DFT results

| crystal | system | functional | remark | stable charge with the Fermi level at the VBM of Si0.25Ge0.75 [e] | stable charge with the Fermi level at the CBM of Si0.25Ge0.75 [e] |
|---|---|---|---|---|---|
| Ge dangling bond (backed by two Si and one Ge) with B in place of the Ge near the interface of SiO2 on relaxed Si0.25Ge0.75(001) | depth in Si0.25Ge0.75 = 1.4 Å, relative to interface 1 | HISS | one site in one model; shallow levels aren't counted | 0.00 | -1 |